First-principles data

1. Cd4MgTe5 [R3m, #160]: AM05 hole mass (harmonic mean over directions) 0.203 m_e
2. NbS2Cl2 [C2/m, #12]: DFT (LDA) hole mass (harmonic mean over directions) 1.892 m_e